formula & space group & system & functional & remark & result \\
\hline
hydroxylated α-cristobalite SiO$_2$(101) (single silanols, 4.9 OH/nm²) & - & surface O atom (bonded to Si, and to Hf of the adsorbate; 0.4 Å below the adsorbate-free surface's top heavy atom) beside the adsorbed product of the step Hf-O-H* + SiCl4 → Hf-O-SiCl3* + HCl (earlier: HfCl4 binds at O-H and loses Cl as HCl, then H2O replaces the grafted group's Cl with OH, releasing HCl (three times)), coverage 0.61 per nm² & r2SCAN on r2SCAN+rVV10 geometries & the product may have lower forms & Bader atomic charge q(O) in the electronic ground state -1.44 e; Bader charge of O with the core hole (hole charge included) -0.82 e \\
hydroxylated m-HfO$_2$($\bar{1}$11) slab with 2.3 singly coordinated and 2.3 bridge-bonded OH groups per nm² of surface & - & surface O atom (bonded to H and Hf, and to Zn of the adsorbate; accepting an H bond from O; level with the adsorbate-free surface's top heavy atom) beside intact adsorbed ZnEt2, coverage 0.76 per nm² & r2SCAN on r2SCAN+rVV10 geometries & - & Bader atomic charge q(O) in the electronic ground state -1.30 e; Bader charge of O with the core hole (hole charge included) -0.79 e \\
bare (110) face of NiAl & - & O atom (bonded to C, and to Al of the surface) of intact adsorbed HCOOH, coverage 1.08 per nm² & r2SCAN on r2SCAN+rVV10 geometries & - & Bader atomic charge q(O) in the electronic ground state -1.35 e; Bader charge of O with the core hole (hole charge included) -0.82 e; extra electrons in the adsorbate's Bader volumes with the core hole relative to the ground state (overestimate of charge transfer) 0.54 \\
rutile stannic oxide & P4$_2$/mnm, No. 136 & Nb$_{\mathrm{Sn}}$-Al$_{\mathrm{Sn}}$ pair, charge 0, atom: O with 1 Nb at 1.93 Å, 1 Al at 2.09 Å and 1 Sn at 2.11 Å, 1.9 Å from the defect & r2SCAN & - & ground-state q$_{Bader}$(O) -1.28 e; change in O Bader charge relative to the perfect crystal 0.01 e \\